Calculated properties

## gaseous Mg(OH)(acac), name: (acetylacetonato)(hydroxo)magnesium
binary-encounter-Bethe (BEB) theory on Hartree-Fock orbitals with an ωB97M-V threshold results
remark: not checked against measurements
total electron-impact ionization cross section at 10 eV: 0.166 Å²
total electron-impact ionization cross section at 12 eV: 0.581 Å²
total electron-impact ionization cross section at 15 eV: 1.75 Å²
total electron-impact ionization cross section at 20 eV: 4.99 Å²
total electron-impact ionization cross section at 30 eV: 10.5 Å²
total electron-impact ionization cross section at 50 eV: 15.6 Å²